Simulation summary

Compound & Symmetry & Case & Functional & Remark & Substitution energy [eV] \\
\hline
MoAl$_{5}$ & No. 167 & Li$_{\mathrm{Mo}}$ defect, 1 in 8 & MACE-MPA-0 (machine-learned potential) & - & 1.9 \\
La$_{3}$CoBi & No. 166 & Ru$_{\mathrm{Co}}$ defect, 1 in 7 & HSE06 & - & -1.0 \\
K2PbO3 & Cmc21 & Sc substituting for Pb, 1 in 6 & r2SCAN+rVV10 & - & -4.9 \\
MgSnO$_{2}$ & No. 40 & N$_{\mathrm{O}}$ defect (next to 1 Mg and 3 Sn), 1 in 16 & optB88-vdW & doubtful: it includes the strain energy of another functional's geometry & 4.5 \\
BaMgLa$_{2}$O$_{5}$ & No. 71 & Sr$_{\mathrm{Ba}}$ defect, 1 in 5 & PBEsol & doubtful: it relaxed to a cell whose proportions differ from the given one's by over 8% & 0.3 \\
NbS & No. 164 & F$_{\mathrm{S}}$ defect, 1 in 18 & WC & doubtful: it includes the strain energy of another functional's geometry & -0.2 \\
Ca$_{2}$Ru$_{2}$O$_{7}$ & No. 141 & Zn$_{\mathrm{Ru}}$ defect, 1 in 8 & SevenNet-0 (machine-learned potential) & - & 1.0 \\
TiTaV$_{2}$Ge$_{2}$ & No. 99 & Zr$_{\mathrm{Ta}}$ defect, 1 in 4 & r2SCAN+SOC & - & -0.8 \\
C15 NbCr$_{2}$ & No. 227 & Ru$_{\mathrm{Cr}}$ defect, 1 in 16 & OFR2 & doubtful: it includes the strain energy of another functional's geometry & -0.2 \\
Ra$_{2}$ScSbO$_{6}$ & No. 225 & Ti$_{\mathrm{Sc}}$ defect, 1 in 4 & PBEsol & - & 2.3 \\
MgVGaO₄ & #74 & manganese incorporated on the vanadium sublattice, 1 of 4 replaced & r²SCAN & doubtful: the cells may differ in a second way, such as a distortion that only some of them made, so their differences needn't come from the stated change & 1.3 \\
ZnAl2O4 spinel & Fd-3m & Se substituting for O, 1 in 16 & PBEsol & - & 6.2 \\